r2SCAN meta-GGA gives Ge2Sn3C3 (space group Pm) a shortest bond length from C to its first coordination sphere of 1.539 Å and a largest C–ligand distance in the first coordination shell of 2.250 Å.

r2SCAN+D3(BJ) gives C22H12S2 (space group P21) a shortest bond length from C to its first coordination sphere of 1.083 Å and a largest C–ligand distance in the first coordination shell of 1.439 Å.

r2SCAN+D3(BJ) predicts that C14H8S6 (space group P21/c) has a shortest bond length from C to its first coordination sphere of 1.077 Å and a largest C–ligand distance in the first coordination shell of 1.439 Å.

HSE06+D3 predicts that C4H6O2 (space group P21/c) has a shortest bond length from C to its first coordination sphere of 1.086 Å and a largest C–ligand distance in the first coordination shell of 1.504 Å.

r2SCAN+D3(BJ) gives C3H6N2S (space group P21/c) a shortest bond length from C to its first coordination sphere of 1.088 Å and a largest C–ligand distance in the first coordination shell of 1.346 Å.

HSE06+D3 predicts that C6F4I2 (space group P21/c) has a shortest bond length from C to its first coordination sphere of 1.336 Å and a largest C–ligand distance in the first coordination shell of 1.386 Å.

r2SCAN+D3(BJ) gives C8H4Cl2N2 (space group C2/c) a shortest bond length from C to its first coordination sphere of 1.083 Å and a largest C–ligand distance in the first coordination shell of 1.427 Å.

r2SCAN+D3(BJ) gives C14H10N2 (space group P21/c) a shortest bond length from C to its first coordination sphere of 1.080 Å and a largest C–ligand distance in the first coordination shell of 1.435 Å.

r2SCAN meta-GGA gives Ge10SiC (space group Cm) a shortest bond length from C to its first coordination sphere of 2.060 Å and a largest C–ligand distance in the first coordination shell of 2.222 Å.

r2SCAN+D3(BJ) predicts that alpha-tetrathiafulvalene (C6H4S4) has a shortest bond length from C to its first coordination sphere of 1.080 Å and a largest C–ligand distance in the first coordination shell of 1.352 Å.

r2SCAN meta-GGA gives Si5C (space group P2/m) a shortest bond length from C to its first coordination sphere of 1.628 Å and a largest C–ligand distance in the first coordination shell of 1.628 Å.

r2SCAN meta-GGA gives TaW3C2N2 (space group Cm) a shortest bond length from C to its first coordination sphere of 2.181 Å and a largest C–ligand distance in the first coordination shell of 2.214 Å.

HSE06+D3 predicts that CClF3 (space group Cmc21) (at 6 GPa) (remark: doubtful: two programs disagree under rVV10) has a shortest bond length from C to its first coordination sphere of 1.330 Å, a largest C–ligand distance in the first coordination shell of 1.331 Å and a (V − V0)/V0 of -26.89 %.

r2SCAN meta-GGA predicts that Si5Ge6C (space group Pm) has a shortest bond length from C to its first coordination sphere of 1.962 Å and a largest C–ligand distance in the first coordination shell of 2.233 Å.

HSE06+D3 gives C6H4BrNO (space group P21) a shortest bond length from C to its first coordination sphere of 1.080 Å and a largest C–ligand distance in the first coordination shell of 1.418 Å.

HSE06+D3 gives C6FI2N3O6 (space group C2) (remark: doubtful: two programs disagree under rVV10) a shortest bond length from C to its first coordination sphere of 1.315 Å.